Calculated properties

1. Ni2Mo (space group P63/mmc): SCAN (remark: doubtful: the average over energy may be far from the value at the Fermi level itself, and can even change the other way) N(E) within ~0.4 eV of EF 1.308 states/eV per atom
2. Ba3Ag3Cd2InGe6 (space group F222): MS2 N(E) within ~0.4 eV of EF 0.270 states/eV per atom
3. SrCa2Cr3Ni3P6 (space group F222), at 9 GPa: mTASK N(E) within ~0.4 eV of EF 0.456 states/eV per atom
4. Mn2Nb5Ta5 (space group Pmmm, No. 47): optB88-vdW N(E) within ~0.4 eV of EF 1.036 states/eV per atom
5. Mn5V4O12 (space group C2/c, No. 15): r²SCAN N(E) within ~0.4 eV of EF 0.360 states/eV per atom, degree of spin polarisation around EF 99.82 %, highest spin magnetic moment among all atomic sites 4.143 μ_B
6. MoTa4SSe9 (space group R3m, No. 160), biaxial ε∥ = +1.2%, (0001) plane: r²SCAN N(E) within ~0.4 eV of EF 0.522 states/eV per atom
7. Hf2TiNi4Ge4 (space group Immm), -0.8% uniaxial strain along [010]: SG4 N(E) within ~0.4 eV of EF 0.448 states/eV per atom, E(ε) − E(0) 0.674 meV atom⁻¹, uniaxial stress σ (positive in tension) -1.655 GPa
8. AgGa5 (space group I4/mcm): HSE N(E) within ~0.4 eV of EF 0.283 states/eV per atom
9. BaPtSi (space group P213), on the lattice of BaRhSi: r²SCAN N(E) within ~0.4 eV of EF 0.271 states/eV per atom
10. SrY2S3 (space group P-3m1), P3m1 order with 33% unlike pairs: r²SCAN (remark: doubtful: a label or description may not fit the structure that was computed) N(E) within ~0.4 eV of EF 0.345 states/eV per atom, energy per atom referenced to the P-3m1-ordered phase with 33% unlike pairs 5.374 meV atom⁻¹
11. Ni9Al2Si (space group P4/mmm), at 4.5 GPa: LDA N(E) within ~0.4 eV of EF 0.955 states/eV per atom
12. Co2N (space group Pbcn): r²SCAN N(E) within ~0.4 eV of EF 0.956 states/eV per atom, energy relative to the Pnnm phase 4.30 meV atom⁻¹
13. Ag2Sb2MnSe6 (space group C2/c, No. 15): HSE N(E) within ~0.4 eV of EF 0.331 states/eV per atom, degree of spin polarisation around EF 31.51 %, highest spin magnetic moment among all atomic sites 4.354 μ_B
14. Sb3AsBi12 (space group R3m): r²SCAN+rVV10 (remark: doubtful) N(E) within ~0.4 eV of EF 0.167 states/eV per atom
15. WMoB4 (space group R3m, No. 160): GGA-PBEsol N(E) within ~0.4 eV of EF 0.285 states/eV per atom, energy per atom referenced to the R-3m-ordered phase with 14% unlike pairs -0.400 meV atom⁻¹
16. Zr3TiCo4Ge4 (space group Pm), +1.6% uniaxial strain along [100]: LDA N(E) within ~0.4 eV of EF 0.739 states/eV per atom